{"formula": "clean TiN(100) surface", "case": "reaction [C4H9S]* + MoO2(acac)2 → acac* + [C4H9S]MoO2(acac) (MoO2(acac)2 = bis(acetylacetonato)dioxomolybdenum) at a full inhibitor layer of butanethiol (bound by BuSH → C4H9S* + ½ H2; 5.6 per nm²), 1.78 nm² cell", "xc": "optB88-vdW//r²SCAN+rVV10", "remark": "not checked against measurements; from a constrained structure, not a true saddle; its electronic state is in doubt; the reference layer relaxed to a lower form", "ΔE‡ relative to the separated reactants [eV]": 6.04, "energy barrier with respect to the adsorbed state [eV]": 6.87}
{"formula": "bare W(110)", "case": "reaction Ta(NMe2)5 → Ta(NMe2)4* + NMe2* (Ta(NMe2)5 = pentakis(dimethylamido)tantalum) at a full inhibitor layer of aniline (bound by aniline → C6H6N* + ½ H2; 2.7 per nm²), 1.48 nm² cell", "xc": "rev-vdW-DF2//r²SCAN+rVV10", "remark": "not checked against measurements", "ΔE‡ relative to the separated reactants [eV]": 1.89, "energy barrier with respect to the adsorbed state [eV]": 2.78, "TS energy on the inhibited surface relative to that on the uninhibited surface, each at its best site [eV]": 3.93}
{"formula": "Ru(0001) (clean surface)", "case": "reaction Ru(acac)3 → Ru(acac)2* + acac* (Ru(acac)3 = tris(acetylacetonato)ruthenium) at a full inhibitor layer of (dimethylamino)trimethylsilane (bound by SiMe3(NMe2) → SiC5H14N* + ½ H2; 1.9 per nm²), 1.57 nm² cell", "xc": "r²SCAN+rVV10", "remark": "not checked against measurements; from a constrained structure, not a true saddle; the inhibitors move aside, over an unknown barrier", "ΔE‡ relative to the separated reactants [eV]": 2.84, "energy barrier with respect to the adsorbed state [eV]": 3.75, "TS energy on the inhibited surface relative to that on the uninhibited surface, each at its best site [eV]": 6.84}
{"formula": "amorphous SiO₂ surface bearing 4.1 OH groups per nm²", "case": "reaction Mo(MeCp)(CO)2(NO) → Mo(MeCp)(CO)(NO)* + CO (Mo(MeCp)(CO)2(NO) = dicarbonyl(methylcyclopentadienyl)(nitrosyl)molybdenum) at a full inhibitor layer of bis(dimethylamino)dimethylsilane (bound by SiMe2(NMe2)2 + H* → SiC4H12N* + C2H7N; 2.1 per nm²), less one molecule per cell,, 1.45 nm² cell", "xc": "r²SCAN+rVV10", "remark": "not checked against measurements; one patch of a glass that a learned potential made; the reference layer relaxed to a lower form; the slab has a lower form", "ΔE‡ relative to the separated reactants [eV]": 1.32, "energy barrier with respect to the adsorbed state [eV]": 2.09, "TS energy on the inhibited surface relative to that on the uninhibited surface, each at its best site [eV]": 0.52, "ΔE, separated reactants → adsorbed products [eV]": 1.29, "reaction energy including product desorption, relative to the separated reactants [eV]": 1.30}
{"formula": "aminated monoclinic HfO₂(001) surface with 3.8 NH₂ and 3.8 OH groups per nm² (all in bridging sites)", "case": "reaction N-H* + Hf(NMe2)4 → N-Hf(NMe2)3* + HNMe2 (Hf(NMe2)4 = tetrakis(dimethylamido)hafnium), 1.06 nm² cell", "xc": "HSE06-D3(BJ)//r²SCAN+rVV10", "remark": "r2SCAN+rVV10 missed its lab check on barriers; the slab has a lower form", "ΔE‡ relative to the separated reactants [eV]": -1.06}
{"formula": "disordered RuO2 layer on Ru(0001), with 3.8 OH per nm² (a model of ruthenium's native oxide), carrying the product of O-H* + Ru(tmm)(CO)3 → O-Ru(CO)3(tmm·H)*", "case": "reaction Ru(CO)3(tmm·H)* + H2 → RuH(CO)3* + tmm·H2, 1.57 nm² cell", "xc": "rev-vdW-DF2//r²SCAN+rVV10", "remark": "not checked against measurements; a higher saddle may lie on the way; its electronic state is in doubt; one patch of a glass that a learned potential made", "ΔE‡ relative to the separated reactants [eV]": 1.10}
{"formula": "Mo(110) (clean surface)", "case": "reaction C8H18O3P* + H2 → OctPO3H2 + H* at a full inhibitor layer of octylphosphonic acid (bound by OctPO3H2 → PC8H18O3* + ½ H2; 5.9 per nm²), 1.54 nm² cell", "xc": "RPBE//r²SCAN+rVV10", "remark": "r2SCAN+rVV10 missed its lab check on layers' densities and losses", "ΔE‡ relative to the separated reactants [eV]": 1.44, "ΔE, separated reactants → adsorbed products [eV]": 1.42, "ΔE, separated reactants → separated products, annealed surface [eV]": -4.42}
{"formula": "bare Cu(100)", "case": "reaction Hf(NMe2)4 → Hf(NMe2)3* + NMe2* (Hf(NMe2)4 = tetrakis(dimethylamido)hafnium) at a full inhibitor layer of butanethiol (bound by BuSH → C4H9S* + ½ H2; 5.9 per nm²), 1.01 nm² cell", "xc": "optB88-vdW//r²SCAN+rVV10", "remark": "not checked against measurements; a surface atom is drawn up, over an unknown barrier; from a constrained structure, not a true saddle; its electronic state is in doubt", "ΔE‡ relative to the separated reactants [eV]": 2.68, "energy barrier with respect to the adsorbed state [eV]": 3.61}
{"formula": "amorphous Al₂O₃ surface bearing 7.2 OH groups per nm²", "case": "reaction O-[C4H11Si]* + MoO2Cl2 → O-MoOCl2(O[C4H11Si])* at a full inhibitor layer of butylsilane (bound by SiH3(nBu) + H* → SiC4H11* + H2; 2.7 per nm²), 1.11 nm² cell", "xc": "optB88-vdW//r²SCAN+rVV10", "remark": "not checked against measurements; from a constrained structure, not a true saddle; one patch of a glass that a learned potential made; the slab has a lower form", "ΔE‡ relative to the separated reactants [eV]": 0.03, "energy barrier with respect to the adsorbed state [eV]": 0.86}
{"formula": "wurtzite CoO(0001) with 5.7 bridging OH per nm² (a model of cobalt's native oxide)", "case": "reaction MoCl5 → MoCl4* + Cl* at a full inhibitor layer of 3-hexyne (bound by hexyne + H* → C6H11*; 2.8 per nm²), less one molecule per cell,, 1.40 nm² cell", "xc": "HSE06-D3(BJ)//r²SCAN+rVV10", "remark": "not checked against measurements", "ΔE‡ relative to the separated reactants [eV]": -3.13, "energy barrier with respect to the adsorbed state [eV]": -0.62, "TS energy on the inhibited surface relative to that on the uninhibited surface, each at its best site [eV]": 1.10}
{"formula": "a-Si₃N₄ with 4.3 NH₂/nm² and 4.3 NH/nm²", "case": "reaction N-H* + HfCp(NMe2)3 → N-Hf(C5H5)(NMe2)2* + HNMe2 (HfCp(NMe2)3 = (cyclopentadienyl)tris(dimethylamido)hafnium) at a full inhibitor layer of octylphosphonic acid (bound by OctPO3H2 + NH2* → PC8H18O3* + NH3; 4.3 per nm²), 1.16 nm² cell", "xc": "r²SCAN+rVV10", "remark": "not checked against measurements; from a constrained structure, not a true saddle; its edge-sharing tetrahedra may be unusually reactive; one patch of a glass that a learned potential made; other bonds change too; the slab has a lower form", "ΔE‡ relative to the separated reactants [eV]": 13.73, "energy barrier with respect to the adsorbed state [eV]": 14.33, "TS energy on the inhibited surface relative to that on the uninhibited surface, each at its best site [eV]": 14.21}
{"formula": "NH₂/H-terminated Si(100)-(2×1) (one of each per dimer, all NH₂ on the same side of the dimer row)", "case": "reaction N-H* + MoCl5 → N-MoCl4* + HCl at a full inhibitor layer of butanethiol (bound by BuSH + NH2* → C4H9S* + NH3; 3.4 per nm²), less one molecule per cell,, 1.18 nm² cell", "xc": "rev-vdW-DF2//r²SCAN+rVV10", "remark": "not checked against measurements; from a constrained structure, not a true saddle; the products lie above the transition state", "ΔE‡ relative to the separated reactants [eV]": -0.28, "TS energy on the inhibited surface relative to that on the uninhibited surface, each at its best site [eV]": 0.86}
{"formula": "Co(0001) (clean surface)", "case": "reaction MoCl5 → MoCl5* (between the inhibitors) at a full inhibitor layer of ethanol (bound by EtOH → C2H5O* + ½ H2; 5.4 per nm²), 1.47 nm² cell", "xc": "rev-vdW-DF2//r²SCAN+rVV10", "remark": "not checked against measurements; the inhibitors move aside, over an unknown barrier; the top may be a constrained point on the way into the layer", "ΔE‡ relative to the separated reactants [eV]": -0.96}
{"formula": "hydroxylated (0001) surface of hexagonal La₂O₃ with 10.0 OH groups per nm²", "case": "reaction O-H* + HfCp(NMe2)3 → O-Hf(NMe2)3* + CpH (HfCp(NMe2)3 = (cyclopentadienyl)tris(dimethylamido)hafnium), 1.20 nm² cell", "xc": "r²SCAN+rVV10", "remark": "this method missed its lab check on barriers; a lower path may exist; other bonds change too; the slab has a lower form; the surface has many forms, and lower ones may exist", "ΔE‡ relative to the separated reactants [eV]": -0.67}
{"formula": "native oxide of molybdenum, modeled as amorphous MoO₃ with 4.1 OH per nm²", "case": "reaction O-[C4H12NSi]* + MoO2Cl2 → O-MoOCl2(O[C4H12NSi])* at a full inhibitor layer of bis(dimethylamino)dimethylsilane (bound by SiMe2(NMe2)2 + H* → SiC4H12N* + C2H7N; 2.0 per nm²), 1.46 nm² cell", "xc": "r²SCAN+rVV10", "remark": "not checked against measurements; one patch of a glass that a learned potential made", "ΔE‡ relative to the separated reactants [eV]": 0.83, "energy barrier with respect to the adsorbed state [eV]": 1.60, "ΔE, separated reactants → adsorbed products [eV]": -0.55}
{"formula": "amorphous WO₃ with 4.1 OH/nm² (model of the native oxide on W)", "case": "reaction O-[C6H11]* + Ru(EtCp)2 → O-Ru(EtCp)* + [C6H11]EtCp (Ru(EtCp)2 = bis(ethylcyclopentadienyl)ruthenium) at a full inhibitor layer of 3-hexyne (bound by hexyne + H* → C6H11*; 2.7 per nm²), less one molecule per cell,, 1.46 nm² cell", "xc": "r²SCAN+rVV10", "remark": "not checked against measurements; from a constrained structure, not a true saddle; one patch of a glass that a learned potential made", "ΔE‡ relative to the separated reactants [eV]": 4.24, "energy barrier with respect to the adsorbed state [eV]": 5.19}